{"compound": "NH2 adsorbed on Ru(0001) precovered with 1.3 dmpd per nm²", "system": "1.59 nm² cell, dmpd: 2,4-dimethylpentadienyl", "method": "r2SCAN+rVV10//rev-vdW-DF2", "remark": "the same calculation in rev-vdW-DF2 missed its lab check on clean surfaces", "formation energy (against NH3(g) and H2(g)) [eV]": -0.70}